crystal & case & theory & remark & adsorption energy (negative if bound) [eV] \\
\hline
N,N'-diisopropylacetamidine adsorbed on α-cristobalite SiO2(101) with 4.9 single silanols per nm² & non-dissociative adsorption, θ = 0.61 nm⁻² & r2SCAN+rVV10 & this method missed its lab check & -1.23 \\